{"formula": "As2ScB3N6", "sg": "P3m1, no. 156", "xc": "PBE+D3(BJ)", "mass per unit volume [g/cm3]": 3.825, "mean nearest-neighbour distance [Å]": 1.752, "a [Å]": 2.701, "c-axis length [Å]": 21.39, "mean bond length between the Sc site and its 3 nearest neighbours [Å]": 1.972}
{"formula": "ordered TiSi0.5Ge1.5", "sg": "C222, no. 21", "xc": "r²SCAN", "mass per unit volume [g/cm3]": 6.157, "mean nearest-neighbour distance [Å]": 2.585, "a [Å]": 8.521, "lattice constant b [Å]": 8.695, "c-axis length [Å]": 4.975}
{"formula": "ordered Al0.5Ga0.5N", "sg": "P3m1, no. 156", "xc": "PBE", "mass per unit volume [g/cm3]": 4.614, "mean nearest-neighbour distance [Å]": 1.923, "a [Å]": 3.174, "c-axis length [Å]": 5.146, "mean bond length between the Ga site and its 4 nearest neighbours [Å]": 1.960}
{"formula": "Bi2TaSbO8", "sg": "Pmmm, no. 47", "xc": "r²SCAN", "mass per unit volume [g/cm3]": 8.251, "mean nearest-neighbour distance [Å]": 2.045}
{"formula": "ordered Mg0.5Zn2.5Bi2", "sg": "P-42m, no. 111", "xc": "PBE", "mass per unit volume [g/cm3]": 6.736, "mean nearest-neighbour distance [Å]": 2.853, "a [Å]": 6.542, "c-axis length [Å]": 6.837, "mean bond length between the Bi site and its 6 nearest neighbours [Å]": 2.876}
{"formula": "InBN2", "sg": "P3m1", "xc": "rev-vdW-DF2", "mass per unit volume [g/cm3]": 6.405, "mean nearest-neighbour distance [Å]": 1.866, "a [Å]": 2.973, "c-axis length [Å]": 10.41, "mean radius of the first coordination shell around the indium site [Å]": 2.091}
{"formula": "zinc blende cobalt mononitride", "xc": "PBEsol", "mass per unit volume [g/cm3]": 6.550, "mean nearest-neighbour distance [Å]": 1.818, "a [Å]": 4.198, "mean bond length between the Co site and its 4 nearest neighbours [Å]": 1.818, "experiment": "a = 4.297 Å (zincblende)"}
{"formula": "BaAl4", "sg": "I4/mmm, no. 139", "xc": "PBEsol", "mass per unit volume [g/cm3]": 3.554, "mean nearest-neighbour distance [Å]": 2.834, "a [Å]": 4.519, "c-axis length [Å]": 11.22, "mean bond length between the Ba site and its 16 nearest neighbours [Å]": 3.531, "experiment": "density = 3.54 g/cm³ (X-ray density), a = 4.54, c = 11.16 Å (body-centred tetragonal)"}
{"formula": "GeSn2N4", "sg": "P21/m", "xc": "LDA", "mass per unit volume [g/cm3]": 5.895, "mean nearest-neighbour distance [Å]": 1.909, "a [Å]": 8.440, "lattice constant b [Å]": 3.279, "c-axis length [Å]": 8.524, "conventional unit cell angle β [°]": 119.0}
{"formula": "Mg4VN4", "sg": "P-43m", "case": "+1.2% biaxial strain in the (001) plane", "xc": "PBEsol", "mass per unit volume [g/cm3]": 3.060, "mean nearest-neighbour distance [Å]": 2.055, "shortest N–X distance (X in the first shell) [Å]": 2.005, "distance from nitrogen to the furthest atom in its first coordination sphere [Å]": 2.155, "out-of-plane strain ε⊥ for the (001) orientation [%]": -0.720}
{"formula": "spinel silicon nitride", "case": "+1% biaxial strain in the (001) plane", "xc": "PBE", "mass per unit volume [g/cm3]": 3.896, "mean nearest-neighbour distance [Å]": 1.820, "shortest Si–X distance (X in the first shell) [Å]": 1.795, "distance from silicon to the furthest atom in its first coordination sphere [Å]": 1.906, "out-of-plane strain ε⊥ for the (001) orientation [%]": -0.707, "experiment": "unstrained Si3N4 (γ (cubic spinel), Fd-3m): density = 4.012 g/cm³ (polycrystal)"}
{"formula": "In5AlP4As2", "sg": "Cm, no. 8", "xc": "PBEsol", "mass per unit volume [g/cm3]": 4.779, "mean nearest-neighbour distance [Å]": 2.484, "a [Å]": 7.189, "lattice constant b [Å]": 12.47, "c-axis length [Å]": 7.191, "conventional unit cell angle β [°]": 109.5}
{"formula": "cubic perovskite potassium manganese fluoride", "case": "-1% biaxial strain in the (001) plane", "xc": "PBEsol", "mass per unit volume [g/cm3]": 3.472, "mean nearest-neighbour distance [Å]": 2.249, "shortest K–X distance (X in the first shell) [Å]": 2.928, "distance from potassium to the furthest atom in its first coordination sphere [Å]": 2.953, "out-of-plane strain ε⊥ for the (001) orientation [%]": 0.728, "experiment": "unstrained KMnF3 (perovskite, Pm-3m): density = 3.409 g/cm³ (single crystal, 298 K, X-ray density)"}
{"formula": "ordered NaCl0.8Br0.2", "sg": "I4/mmm, no. 139", "xc": "PBEsol", "mass per unit volume [g/cm3]": 2.447, "mean nearest-neighbour distance [Å]": 2.791, "a [Å]": 4.016, "c-axis length [Å]": 28.33, "mean bond length between the Na site and its 6 nearest neighbours [Å]": 2.838}
{"formula": "tetragonal perovskite sodium tantalate", "xc": "PBEsol", "mass per unit volume [g/cm3]": 7.012, "mean nearest-neighbour distance [Å]": 2.086, "a [Å]": 5.491, "c-axis length [Å]": 3.958, "mean bond length between the Na site and its 4 nearest neighbours [Å]": 2.513, "experiment": "a = 5.508, c = 3.882 Å (tetragonal perovskite, powder, sol-gel, 50 nm crystallites, X-ray diffraction); NaTaO3 (perovskite type, Pnma): density = 7.119 g/cm³ (X-ray cell volume)"}
{"formula": "Si2TiO6", "sg": "I4/mmm, no. 139", "xc": "PBEsol", "mass per unit volume [g/cm3]": 4.455, "mean nearest-neighbour distance [Å]": 1.989, "a [Å]": 3.269, "c-axis length [Å]": 13.95, "mean bond length between the Si site and its 8 nearest neighbours [Å]": 1.986}
{"formula": "Ta3Nb2C5", "sg": "C2/m", "xc": "PBE", "mass per unit volume [g/cm3]": 11.65, "mean nearest-neighbour distance [Å]": 2.232, "a [Å]": 10.03, "lattice constant b [Å]": 4.473, "c-axis length [Å]": 7.090, "conventional unit cell angle β [°]": 135.0}
{"formula": "MgGe2SnTe5", "sg": "P3m1, no. 156", "xc": "rev-vdW-DF2", "mass per unit volume [g/cm3]": 6.002, "mean nearest-neighbour distance [Å]": 2.935, "a [Å]": 4.257, "c-axis length [Å]": 16.32, "mean bond length between the Mg site and its 6 nearest neighbours [Å]": 2.957}
{"formula": "Cd2PCl", "sg": "R3m, no. 160", "xc": "PBEsol", "mass per unit volume [g/cm3]": 4.448, "mean nearest-neighbour distance [Å]": 2.521, "a [Å]": 4.280, "c-axis length [Å]": 20.57, "mean bond length between the P site and its 4 nearest neighbours [Å]": 2.469}
{"formula": "A15 Nb3Ga", "case": "+3% uniaxial strain along [001]", "xc": "PBE", "mass per unit volume [g/cm3]": 8.255, "mean nearest-neighbour distance [Å]": 2.635, "shortest Ga–X distance (X in the first shell) [Å]": 2.882, "distance from gallium to the furthest atom in its first coordination sphere [Å]": 2.943, "mean transverse normal strain [%]": -0.925}
{"formula": "copper nitride", "sg": "Pm-3m, no. 221", "case": "-1.2% uniaxial strain along [001]", "xc": "PBEsol", "mass per unit volume [g/cm3]": 6.311, "mean nearest-neighbour distance [Å]": 1.884, "shortest N–X distance (X in the first shell) [Å]": 1.870, "distance from nitrogen to the furthest atom in its first coordination sphere [Å]": 1.897, "mean transverse normal strain [%]": 0.218, "experiment": "unstrained Cu3N (D0_9, Pm-3m): density = 5.84 g/cm³"}
{"formula": "PbTaSbO6", "sg": "F-43m, no. 216", "xc": "PBEsol", "mass per unit volume [g/cm3]": 8.179, "mean nearest-neighbour distance [Å]": 2.063, "a [Å]": 7.895, "mean bond length between the Pb site and its 12 nearest neighbours [Å]": 2.791}
{"formula": "Ta2O5", "sg": "Cmmm", "xc": "PBEsol", "mass per unit volume [g/cm3]": 7.584, "mean nearest-neighbour distance [Å]": 1.936, "a [Å]": 3.845, "lattice constant b [Å]": 13.02, "c-axis length [Å]": 3.866, "d_min(Ta–any atom) [Å]": 1.903, "experiment": "Ta2O5 (phase not stated): density = 7.93 g/cm³ (298 K)"}
{"formula": "Na3OCl", "sg": "Pm-3m, no. 221", "case": "+2% biaxial strain in the (001) plane", "xc": "LDA", "mass per unit volume [g/cm3]": 2.293, "mean nearest-neighbour distance [Å]": 2.390, "shortest Cl–X distance (X in the first shell) [Å]": 3.122, "distance from chlorine to the furthest atom in its first coordination sphere [Å]": 3.164, "out-of-plane strain ε⊥ for the (001) orientation [%]": -0.689}
{"formula": "Na2HfMoO6", "sg": "R3", "xc": "PBEsol", "mass per unit volume [g/cm3]": 5.807, "mean nearest-neighbour distance [Å]": 2.019, "a [Å]": 5.503, "c-axis length [Å]": 13.62, "mean radius of the first coordination shell around the sodium site [Å]": 2.485}
{"formula": "wurtzite aluminum arsenide", "sg": "P63mc, no. 186", "xc": "r²SCAN", "mass per unit volume [g/cm3]": 3.696, "mean nearest-neighbour distance [Å]": 2.456, "a [Å]": 4.006, "c-axis length [Å]": 6.589, "mean bond length between the Al site and its 4 nearest neighbours [Å]": 2.459, "experiment": "AlAs (cubic, F-43m): density = 3.76 g/cm³ (300 K)"}
{"formula": "SnTiO4", "sg": "I41/amd", "xc": "PBEsol", "mass per unit volume [g/cm3]": 5.268, "mean nearest-neighbour distance [Å]": 1.844, "a [Å]": 6.648, "c-axis length [Å]": 6.578, "mean bond length between the Sn site and its 8 nearest neighbours [Å]": 2.251}
{"formula": "SrCu2S2", "sg": "I4/mmm, no. 139", "xc": "r²SCAN", "mass per unit volume [g/cm3]": 5.201, "mean nearest-neighbour distance [Å]": 2.540, "a [Å]": 3.772, "c-axis length [Å]": 12.51, "mean bond length between the Sr site and its 8 nearest neighbours [Å]": 3.143}
{"formula": "Cd2MgMoO6", "sg": "I4/m, no. 87", "xc": "PBE", "mass per unit volume [g/cm3]": 6.157, "mean nearest-neighbour distance [Å]": 2.019, "a [Å]": 5.567, "c-axis length [Å]": 7.676, "mean bond length between the Cd site and its 12 nearest neighbours [Å]": 2.782}
{"formula": "Ga3AlN2Sb2", "sg": "Cmm2, no. 35", "xc": "PBEsol", "mass per unit volume [g/cm3]": 5.731, "mean nearest-neighbour distance [Å]": 2.130, "a [Å]": 6.395, "lattice constant b [Å]": 8.039, "c-axis length [Å]": 5.723, "mean bond length between the Sb site and its 4 nearest neighbours [Å]": 2.725}
{"formula": "Ta3Al3C5", "sg": "P63/mmc, no. 194", "xc": "PBE", "mass per unit volume [g/cm3]": 9.180, "mean nearest-neighbour distance [Å]": 2.091, "a [Å]": 3.262, "c-axis length [Å]": 26.84, "mean bond length between the Ta site and its 6 nearest neighbours [Å]": 2.302}
{"formula": "Ag6STeBr2", "sg": "C2, no. 5", "xc": "PBE", "mass per unit volume [g/cm3]": 6.308, "mean nearest-neighbour distance [Å]": 2.636, "a [Å]": 7.065, "lattice constant b [Å]": 7.171, "c-axis length [Å]": 10.05, "conventional unit cell angle β [°]": 90.81}